r2SCAN meta-GGA gives a neutral Co-on-Re antisite in Ba2CoReO6 (Fm-3m) (40-atom cell) (remark: not the ground state) a total spin moment ms of the cell of 16 μ_B and a largest on-site spin moment of 2.816 μ_B.
r²SCAN+rVV10 predicts that a selenium-on-iodine substitution (Se_I) (site 1 of 2) in CuFeBr2I2 (P1) (1 in 8) has a total spin moment ms of the cell of 1 μ_B and a largest on-site spin moment of 3.740 μ_B.